We ran r2SCAN on r2SCAN+rVV10 geometries on a surface Ru atom (bonded to O and 9 Ru, and to Br of the adsorbate; 1.1 Å below the adsorbate-free surface's top heavy atom; one of 3 alike) beside reacted SiBr4 (split into Br2Si (on O and Ru) and 2 × Br (on Ru)) on (0001) face of ruthenium with 25% of its hcp hollows filled by oxygen in a 2×2 superstructure (coverage 0.99 per nm²) (remark: other products may be lower) and found that its ground-state Bader charge of Ru is 0.29 e and its Bader charge of Ru with the core hole (hole charge included) is -0.02 e.